{"compound": "Nb2Mo2O11", "space_group": "R-3m", "system": "Ta substituting for Mo, 1 in 4", "method": "optB88-vdW", "remark": "doubtful: it includes the strain energy of another functional's geometry", "substitutional energy [eV]": -0.37}
{"compound": "ordered W0.75Mo0.25Se0.75Te1.25", "space_group": "#156", "system": "Pt_W (next to 6 Se), 1 in every 9 substituted", "method": "HSE", "remark": "doubtful: a hybrid seldom loses a moment, so this one has probably kept a false state from its start", "calculated energy of the lowest unoccupied state relative to the highest occupied state [eV]": 0.000, "total spin magnetic moment of the cell [Bohr magnetons]": 0.000, "largest atomic spin magnetic moment [Bohr magnetons]": 0.000}
{"compound": "Ag4Au4Ga2Sb", "space_group": "#12", "method": "WC", "remark": "doubtful: the k-mesh, or the interpolation on it, may be too coarse", "electronic DOS in a window of about ±0.4 eV centered on the Fermi energy [states/eV per atom]": 0.296}
{"compound": "HfAu2Al", "space_group": "P63/mmc", "system": "(10-10) surface, 7.6 Å film", "method": "HISS", "remark": "doubtful: it includes the strain energy of another functional's geometry", "surface energy γ [J/m2]": 1.87}
{"compound": "CuZn3Ga(100) slab", "space_group": "#63", "system": "4.3 Å slab", "method": "HSE", "work function Φ [eV]": 4.48}
{"compound": "NbV5(10-10) slab", "space_group": "#164", "system": "7.4 Å slab", "method": "GGA-PBEsol", "work function Φ [eV]": 3.99}
{"compound": "ZrPdSi", "space_group": "Pnma", "system": "Zn substituting for Pd, 1 in 8", "method": "WC", "remark": "doubtful: it includes the strain energy of another functional's geometry", "substitutional energy [eV]": 1.49}
{"compound": "Ga2B3N5", "space_group": "#8", "system": "Vac_N^0 (site 2 of 5), 30-atom simulation cell, with respect to the elemental phases", "method": "GGA-PBEsol", "defect formation enthalpy ΔHf [eV]": 2.86}
{"compound": "Zr2InN", "space_group": "P63/mmc", "system": "Si substituting for In, 1 in 8", "method": "LDA", "remark": "doubtful: it includes the strain energy of another functional's geometry", "substitutional energy [eV]": 0.18}
{"compound": "Ti2NiPd", "space_group": "#65", "method": "WC", "electronic DOS in a window of about ±0.4 eV centered on the Fermi energy [states/eV per atom]": 1.254}
{"compound": "Hf3ZrCo4Zn2", "space_group": "C2", "method": "WC", "electronic DOS in a window of about ±0.4 eV centered on the Fermi energy [states/eV per atom]": 0.857}
{"compound": "CoNi2Sn4", "space_group": "C2/m", "method": "HSE", "electronic DOS in a window of about ±0.2 eV centered on the Fermi energy [states/eV per atom]": 0.365}
{"compound": "Mo2Ru3Si3Ge2", "space_group": "#10", "system": "Vac_Ge^0, supercell size: 30 atoms", "method": "LDA", "electronic DOS in a window of about ±0.4 eV centered on the Fermi energy [states/eV per atom]": 0.539}
{"compound": "Y2IrSi2(100) slab", "space_group": "#127", "system": "6.4 Å slab", "method": "r²SCAN", "mean NN distance [Å]": 2.644, "vertical distance between the film's topmost and bottommost nuclei [Å]": 5.302, "shortest interatomic distance [Å]": 2.439}
{"compound": "Nb2PtSi2", "space_group": "#12", "system": "O_i^0, 30-atom simulation cell, with respect to the elemental phases", "method": "OFR2", "remark": "doubtful: it includes the strain energy of another functional's geometry", "defect formation enthalpy ΔHf [eV]": -1.77}
{"compound": "ordered MoSe1.25Te0.75", "space_group": "#8", "system": "S_Se (site 1 of 5), 10% S doping", "method": "rVV10", "calculated max. energy gap near EF [eV]": 0.657, "calculated energy of the lowest unoccupied state relative to the highest occupied state [eV]": 0.657}
{"compound": "CdZn5S3Se3", "space_group": "#146", "system": "Vac_S^0 (site 2 of 3), supercell size: 24 atoms", "method": "HSE", "mean outward relaxation of the nearest neighbours around the defect [Å]": -0.001, "largest displacement magnitude among host-lattice atoms [Å]": 0.754}
{"compound": "Y2VIr3", "space_group": "#166", "method": "r²SCAN", "cell length a [Å]": 5.561, "unit-cell parameter c [Å]": 11.91}
{"compound": "MgAgInSeS2", "space_group": "#8", "method": "r²SCAN", "remark": "doubtful", "orientationally averaged effective hole mass (harmonic average) [m_e]": 1.037}
{"compound": "BaScAuTe3(110) slab", "space_group": "#63", "system": "12.5 Å slab", "method": "BEEF-vdW", "remark": "doubtful: the cells may differ in a second way, such as a distortion that only some of them made, so their differences needn't come from the stated change", "valence band maximum below the vacuum level [eV]": 5.01}
{"compound": "PtNiAl3", "space_group": "P3m1", "method": "LAK", "calculated VBM–CBM gap [eV]": 0.00}
{"compound": "2H-WS2", "space_group": "P63/mmc", "method": "r²SCAN+D3(BJ)", "cell length a [Å]": 3.167, "unit-cell parameter c [Å]": 12.41, "lab value": "a = 3.154, c = 12.362 Å (tungstenite)"}
{"compound": "Gd2SCl4", "space_group": "C2/c", "system": "(001) surface, 3.4 Å film", "method": "GGA-PBEsol", "surface energy γ [J/m2]": 0.43}
{"compound": "Y2Sc4O9", "space_group": "#8", "system": "O_i^0, 30-atom simulation cell, with respect to the elemental phases", "method": "GGA-PBEsol", "defect formation enthalpy ΔHf [eV]": 0.99}